A thin film exposing the (010) face of LuYO4 (about 7 Å thick (on the ordered crystal's own axes), with La for the outermost Lu) was studied in rev-vdW-DF2, where its CBM depth below vacuum equals 1.51 eV.
Within hybrid DFT (HSE06), the (11-20) surface of CoPt2O6 (P-31m) (10.2 Å film) is found to have a highest spin magnetic moment among all atomic sites of 3.084 Bohr magnetons.